First-principles data

formula	case	method	remark	nuclear quadrupole coupling constant C_Q of ¹⁷O [MHz]	electric-field-gradient (EFG) asymmetry η
InGaZnO4 in the amorphous phase	O atom (bonded to 2 In and 1 Ga; 2.73 Å from the defect) at interstitial H (charge -1; as H on metal; nearest metals In at 1.9 Å, In at 2.0 Å, Ga at 3.2 Å, Ga at 3.3 Å and Ga at 3.4 Å)	r2SCAN	such values missed their lab check; a learned potential made the glass; usually not the lowest form at this charge; includes a lasting rearrangement of the glass	5.88	0.48